First-principles data

Sr2V2O7, (110) film, about 12 Å thick (on the ordered crystal's own axes), with S for the outermost O / DFT-PBEsol / electron affinity 4.04 eV
InGaAl3Sb5 in Cm, no. 8, (0 1 0) facet, film thickness 4.4 Å / DFT-HSE06 / electron affinity 3.51 eV